Computed values

CeVO<sub>4</sub>Cl (C2/m)
functional: DFT-r2SCAN
oxygen 2p occupation number per atom: 4.7
band center ε_2p − E<sub>VBM</sub> of occupied O states: -2.41 eV
chlorine 3p occupation number per atom: 5.3
band center ε_3p − E<sub>VBM</sub> of occupied Cl states: -1.00 eV

intermetallic W<sub>2</sub>Ru<sub>3</sub>Os<sub>3</sub> (Pm)
functional: DFT-r2SCAN
tungsten 5d occupation number per atom: 4.9
band center ε_5d − E<sub>F</sub> of occupied W states: -2.99 eV
ruthenium 4d occupation number per atom: 7.2
band center ε_4d − E<sub>F</sub> of occupied Ru states: -2.91 eV
osmium 5d occupation number per atom: 6.8
band center ε_5d − E<sub>F</sub> of occupied Os states: -3.25 eV

magnesium iron indium oxide MgFeInO<sub>4</sub> (Imma)
functional: r2SCAN+U
oxygen 2p occupation number per atom: 5.2
band center ε_2p − E<sub>VBM</sub> of occupied O states: -2.12 eV

VRh3Al2 (P4/mmm)
functional: DFT-r2SCAN
vanadium 3d occupation number per atom: 3.7
band center ε_3d − E<sub>F</sub> of occupied V states: -2.11 eV
rhodium 4d occupation number per atom: 8.4
band center ε_4d − E<sub>F</sub> of occupied Rh states: -3.29 eV
aluminum 3p occupation number per atom: 2.1
band center ε_3p − E<sub>F</sub> of occupied Al states: -4.49 eV

ScZnSn (P63/mmc)
functional: DFT-r2SCAN
scandium 3d occupation number per atom: 2.0
band center ε_3d − E<sub>F</sub> of occupied Sc states: -2.08 eV
zinc 3d occupation number per atom: 9.9
band center ε_3d − E<sub>F</sub> of occupied Zn states: -8.09 eV
tin 5s occupation number per atom: 1.5
band center ε_5s − E<sub>F</sub> of occupied Sn states: -8.14 eV

C<sub>8</sub>H<sub>16</sub>N<sub>2</sub>O<sub>6</sub>S (C2/c)
functional: r2SCAN+rVV10
carbon 2p occupation number per atom: 2.6
band center ε_2p − E<sub>VBM</sub> of occupied C states: -4.92 eV
hydrogen 1s occupation number per atom: 0.5
band center ε_1s − E<sub>VBM</sub> of occupied H states: -6.37 eV
oxygen 2p occupation number per atom: 4.8
band center ε_2p − E<sub>VBM</sub> of occupied O states: -3.08 eV

BiBr<sub>2</sub>Cl (C2/m)
functional: r2SCAN+rVV10
bismuth 6s occupation number per atom: 2.0
band center ε_6s − E<sub>VBM</sub> of occupied Bi states: -9.22 eV
bismuth 6p occupation number per atom: 1.9
bromine 4p occupation number per atom: 5.3
band center ε_4p − E<sub>VBM</sub> of occupied Br states: -1.48 eV
chlorine 3p occupation number per atom: 5.4

iron cobalt nickel nitride FeCo<sub>2</sub>NiN (P4/mmm)
functional: DFT-r2SCAN
nitrogen 2p occupation number per atom: 4.4
band center ε_2p − E<sub>F</sub> of occupied N states: -7.18 eV

sodium thulium zirconium sulfide Na<sub>3</sub>Tm<sub>3</sub>ZrS<sub>8</sub> (R-3m)
functional: DFT-r2SCAN
thulium 5d occupation number per atom: 1.8
zirconium 4d occupation number per atom: 2.5
sulfur 3p occupation number per atom: 4.8
band center ε_3p − E<sub>VBM</sub> of occupied S states: -1.75 eV

K5InI6 (C2/m)
functional: r2SCAN+rVV10
potassium 3p occupation number per atom: 6.0
band center ε_3p − E<sub>VBM</sub> of occupied K states: -13.27 eV
indium 5s occupation number per atom: 2.0
band center ε_5s − E<sub>VBM</sub> of occupied In states: -2.47 eV
indium 5p occupation number per atom: 1.0
iodine 5p occupation number per atom: 5.7

C<sub>12</sub>H<sub>16</sub>AuNS (P-1)
functional: r2SCAN+rVV10
nitrogen 2p occupation number per atom: 3.0
band center ε_2p − E<sub>VBM</sub> of occupied N states: -5.72 eV
hydrogen 1s occupation number per atom: 0.7
band center ε_1s − E<sub>VBM</sub> of occupied H states: -5.74 eV
gold 5d occupation number per atom: 9.5
band center ε_5d − E<sub>VBM</sub> of occupied Au states: -3.23 eV

intermetallic SrIn<sub>6</sub>Sn<sub>2</sub> (P4/mmm)
functional: DFT-r2SCAN
tin 5p occupation number per atom: 3.0
band center ε_5p − E<sub>F</sub> of occupied Sn states: -2.53 eV

barium copper sulfide BaCu<sub>2</sub>S<sub>2</sub> (P-3m1)
functional: DFT-r2SCAN
barium 5p occupation number per atom: 6.0
band center ε_5p − E<sub>VBM</sub> of occupied Ba states: -13.32 eV
copper 3d occupation number per atom: 9.8
band center ε_3d − E<sub>VBM</sub> of occupied Cu states: -1.99 eV
sulfur 3p occupation number per atom: 5.2
band center ε_3p − E<sub>VBM</sub> of occupied S states: -3.88 eV

intermetallic ScPdIn<sub>2</sub> (Cmcm)
functional: DFT-r2SCAN
scandium 3d occupation number per atom: 1.7
band center ε_3d − E<sub>F</sub> of occupied Sc states: -1.68 eV
palladium 4d occupation number per atom: 9.3
band center ε_4d − E<sub>F</sub> of occupied Pd states: -3.53 eV
indium 5s occupation number per atom: 1.1
band center ε_5s − E<sub>F</sub> of occupied In states: -6.13 eV

lanthanum platinum germanide LaPt<sub>3</sub>Ge (Cmcm)
functional: DFT-r2SCAN
lanthanum 5d occupation number per atom: 2.0
band center ε_5d − E<sub>F</sub> of occupied La states: -3.47 eV
lanthanum 4f occupation number per atom: 0.2
band center ε_4f − E<sub>F</sub> of occupied La states: -2.52 eV
platinum 5d occupation number per atom: 9.0
band center ε_5d − E<sub>F</sub> of occupied Pt states: -3.66 eV

Sr<sub>2</sub>PN<sub>3</sub> (Cmce)
functional: DFT-r2SCAN
phosphorus 3p occupation number per atom: 1.4
band center ε_3p − E<sub>VBM</sub> of occupied P states: -5.84 eV
nitrogen 2p occupation number per atom: 4.6
band center ε_2p − E<sub>VBM</sub> of occupied N states: -2.49 eV

intermetallic Ce<sub>2</sub>In (P6<sub>3</sub>/mmc)
functional: DFT-r2SCAN
cerium 5d occupation number per atom: 2.2
band center ε_5d − E<sub>F</sub> of occupied Ce states: -1.29 eV
cerium 4f occupation number per atom: 1.1
band center ε_4f − E<sub>F</sub> of occupied Ce states: -0.43 eV
indium 5s occupation number per atom: 1.1
band center ε_5s − E<sub>F</sub> of occupied In states: -5.20 eV

C<sub>13</sub>H<sub>7</sub>Cl<sub>2</sub>F<sub>4</sub>Hg<sub>2</sub>NO<sub>2</sub> (P2<sub>1</sub>)
functional: r2SCAN+rVV10
fluorine 2p occupation number per atom: 5.2
band center ε_2p − E<sub>VBM</sub> of occupied F states: -5.94 eV

Y5PdIn2 (Pbam)
functional: DFT-r2SCAN
yttrium 4d occupation number per atom: 1.9
band center ε_4d − E<sub>F</sub> of occupied Y states: -1.62 eV
palladium 4d occupation number per atom: 9.2
band center ε_4d − E<sub>F</sub> of occupied Pd states: -3.63 eV
indium 5s occupation number per atom: 1.2
band center ε_5s − E<sub>F</sub> of occupied In states: -5.68 eV

ordered Ni<sub>3</sub>Ge<sub>0.5</sub>Si<sub>0.5</sub> (P4/mmm)
functional: DFT-r2SCAN
nickel 3d occupation number per atom: 8.9
band center ε_3d − E<sub>F</sub> of occupied Ni states: -2.09 eV
germanium 4s occupation number per atom: 1.5
band center ε_4s − E<sub>F</sub> of occupied Ge states: -9.81 eV
germanium 4p occupation number per atom: 3.0
band center ε_4p − E<sub>F</sub> of occupied Ge states: -5.00 eV

intermetallic V<sub>3</sub>Ni<sub>5</sub> (Cmmm)
functional: DFT-r2SCAN
vanadium 3d occupation number per atom: 4.0
band center ε_3d − E<sub>F</sub> of occupied V states: -2.18 eV
nickel 3d occupation number per atom: 8.8
band center ε_3d − E<sub>F</sub> of occupied Ni states: -2.42 eV

intermetallic MgTiPdIn (P4mm)
functional: DFT-r2SCAN
indium 5p occupation number per atom: 2.7
band center ε_5p − E<sub>F</sub> of occupied In states: -3.13 eV

mercury manganese gallium selenide HgMnGa<sub>4</sub>Se<sub>8</sub> (C2)
functional: r2SCAN+rVV10
gallium 4p occupation number per atom: 1.7
selenium 4p occupation number per atom: 4.6
band center ε_4p − E<sub>VBM</sub> of occupied Se states: -2.31 eV

Sr<sub>2</sub>Sb<sub>2</sub>O<sub>7</sub> (strontium pyroantimonate) (Imma)
functional: DFT-r2SCAN
antimony 5s occupation number per atom: 0.7
band center ε_5s − E<sub>VBM</sub> of occupied Sb states: -8.03 eV
antimony 5p occupation number per atom: 1.1
band center ε_5p − E<sub>VBM</sub> of occupied Sb states: -4.60 eV
oxygen 2p occupation number per atom: 5.1
band center ε_2p − E<sub>VBM</sub> of occupied O states: -2.13 eV